{"formula": "tetragonal Cu1 Ga1 Pd1", "sg": "I4mm, No. 107", "case": "(100)-oriented surface, slab thickness = 4.6 Å", "xc": "r²SCAN", "average nearest-neighbor distance ⟨dNN⟩ [Å]": 2.540, "slab thickness between the outermost nuclei [Å]": 3.247, "closest atom–atom distance [Å]": 2.512}
{"formula": "triclinic O9 S2 U1", "sg": "P-1, No. 2", "case": "N substituting for O (site 2 of 9), with 2.78% nitrogen", "xc": "TASK", "computed HOMO-LUMO energy gap ΔEHL [eV]": 1.667}
{"formula": "Al1 La3 Mg1", "case": "thin (001)-oriented layer, ~11 Å thick ({110} of the parent tetragonal lattice), outermost La replaced by Lu", "xc": "HSEsol", "work function φ [eV]": 3.51}
{"formula": "monoclinic Cl2 Hg1 O2 Pb1 Sn1", "sg": "Cm, No. 8", "xc": "GGA-PBEsol", "ΔEf [eV/atom]": -1.02}
{"formula": "hexagonal Pd2 Sc3 Zn3", "sg": "P-62m, No. 189", "xc": "GGA-PBEsol", "bulk modulus K [GPa]": 95}
{"formula": "monoclinic Hf2 N4 Sc1 Zr1", "sg": "P2/m, No. 10", "case": "S substituting for N (next to 3 Hf, 1 Sc and 2 Zr), substitution level 1/16", "xc": "r²SCAN", "density of states within about 0.4 eV of the Fermi energy [states/eV per atom]": 0.280}
{"formula": "tetragonal Li4 O4 Pt1", "sg": "I4/m, No. 87", "xc": "r2SCAN+rVV10", "ΔEf [eV/atom]": -1.56}
{"formula": "Nb4AuSiC2", "sg": "P-6m2", "xc": "GGA-PBEsol", "density of states within about 0.4 eV of the Fermi energy [states/eV per atom]": 0.499}